Computed values

* ZrP2S8 [P-4n2], (101) surface, ending in half a plane of S over P, from the bulk band edges: HSE06 ionization potential 6.63 eV
* Cd2OSe [I-42d], (110) surface, Cd termination above OSe, from the bulk band edges: r2SCAN ionization potential 5.77 eV
* MnNiSe2 [P-3m1], (10-10) surface, Se termination above NiMn, from the bulk band edges: r2SCAN ionization potential 5.42 eV
* SrCu2Se2O6Cl2 [P21], (101) surface, Cl termination above CuCl, SeO and SrO, from the bulk band edges: r2SCAN ionization potential 7.24 eV
* 4H-aluminium nitride [P63mc], (11-20) surface, AlN termination above AlN, from the bulk band edges: HSE06 ionization potential 6.80 eV
* CsTiF4 [P4/nmm], (100) surface, ending in CsF over F, from the bulk band edges: r²SCAN+U ionization potential 2.91 eV
* Nb2Sr3O8 [R-3m], (01-12) surface, O termination above SrO, from the bulk band edges: HSE06 ionization potential 6.89 eV
* GaBe2CuS4 [I-42m], (110) surface, Be2S2 termination above CuGaS2, from the bulk band edges: HSE06 ionization potential 6.50 eV
* FeMoO4 [P2/c], (010) surface, ending in 2 O over Mo, from the bulk band edges: HSE06 ionization potential 7.06 eV
* Bi4Au3Nd3 [I-43d], (110) surface, a half-occupied layer of Bi termination above NdAu, from the bulk band edges: r²SCAN+rVV10 (remark: 4f levels left out) ionization potential 4.59 eV
* HgCu2SiSe4 [I-42m], (112) surface, Se termination above Cu2HgSi, from the bulk band edges: HSE06 ionization potential 6.51 eV
* IrBiBa2O6 [P-1], (100) surface, a half-occupied layer of Bi termination above O, from the bulk band edges: r2SCAN ionization potential 3.00 eV
* IrCuSiS4 [Imma], (101) surface, a half-occupied layer of Si termination above Cu, from the bulk band edges: HSE06 ionization potential 5.99 eV
* Cu2In2Te3S [C2], (110) surface, ending in Cu over Te, from the bulk band edges: r²SCAN+rVV10 ionization potential 4.96 eV
* Y2CaTe2Se2 [P2/m], (10-1) surface, a half-occupied layer of YSe2 termination above Te, from the bulk band edges: r²SCAN+rVV10 ionization potential 5.89 eV
* InCuTeS [I212121], (011) surface, Cu termination above S, from the bulk band edges: r²SCAN+rVV10 ionization potential 5.02 eV
* zirconium orthogermanate [I41/amd], (100) surface, O termination above ZrGeO2, from the bulk band edges: r2SCAN ionization potential 8.13 eV
* Sc2Se2O10Te [P21/c], (001) surface, O termination above O, Se and Te, from the bulk band edges: r2SCAN ionization potential 7.86 eV
* LaPtO3 [Pbcm], (100) surface, ending in LaO2 over O, from the bulk band edges: HSE06 ionization potential 5.50 eV
* GaCu2BSe4 [I-4], (101) surface, Cu termination above Se and Cu, from the bulk band edges: r2SCAN ionization potential 4.86 eV
* ZnCd4Te5 [R3m], (11-20) surface, ZnCd4Te5 termination above ZnCd4Te5, from the bulk band edges: r²SCAN+rVV10 ionization potential 5.45 eV
* Ag2O3 [Fdd2], (111) surface, ending in O over Ag, from the bulk band edges: HSE06 ionization potential 7.54 eV
* PtZnSr3O6 [R-3c], (01-12) surface, O termination above Sr, from the bulk band edges: r2SCAN ionization potential 5.04 eV
* MnY2S4 [Cmc21], (010) surface, S termination above S and Y, from the bulk band edges: HSE06 ionization potential 6.58 eV
* CuAuF5 [P-1], (011) surface, ending in F over F and CuAuF, from the bulk band edges: r2SCAN ionization potential 7.81 eV
* V2HfSrO8 [C2/m], (001) surface, a half-occupied layer of Sr termination above O, from the bulk band edges: r2SCAN ionization potential 5.72 eV
* Fe2BP3O12 [P63/m], (10-11) surface, O (out of FePO2) termination above O, FePO (out of FePO2) and O, from the bulk band edges: HSE06 ionization potential 8.70 eV
* KH2PO2 [C2/c], (110) surface, ending in H over HPO, from the bulk band edges: r2SCAN ionization potential 6.45 eV
* GaSr6N5 [P63/mcm], (10-11) surface, Sr termination above N, Sr and SrN, from the bulk band edges: r2SCAN ionization potential 2.44 eV
* palladium(II) selenate [C2/c], (110) surface, a half-occupied layer of Pd termination above 2 O, from the bulk band edges: r2SCAN ionization potential 7.03 eV
* SrMn2As2 [I4/mmm], (103) surface, ending in Mn over As, from the bulk band edges: HSE06 ionization potential 4.03 eV
* TbCsS2 [R-3m], (0001) surface, a half-occupied layer of Cs termination above S, from the bulk band edges: r²SCAN+rVV10 (remark: 4f levels left out) ionization potential 1.97 eV